| crystal | space group | theory | result |
|---|---|---|---|
| intermetallic Ti7Ga2 | #164 | r2SCAN | occupation n_3d per Ti atom 2.9; normalized first moment of the occupied Ti 3d projected density of states about EF -1.12 eV; occupation n_4s per Ga atom 1.2; normalized first moment of the occupied Ga 4s projected density of states about EF -6.70 eV; occupation n_4p per Ga atom 2.7; normalized first moment of the occupied Ga 4p projected density of states about EF -2.37 eV |
| Cd2ClF3 | #63 | r2SCAN | nearest-neighbour Cd–F distance 2.20 Å; nearest-neighbour Cd–Cl distance 2.52 Å |
| Heusler Pd2MnSb | - | r2SCAN | average Bader volume of Pd 17.8 Å^3; average Bader volume of Mn 11.7 Å^3; average Bader volume of Sb 19.4 Å^3 |
| intermetallic MgZr5In3 | #193 | r2SCAN | 11 component of the elastic stiffness tensor in Voigt notation 180 GPa; 12 component of the elastic stiffness tensor in Voigt notation 79.3 GPa; 13 component of the elastic stiffness tensor in Voigt notation 36.7 GPa; 33 component of the elastic stiffness tensor in Voigt notation 206 GPa; 44 component of the elastic stiffness tensor in Voigt notation 45.4 GPa |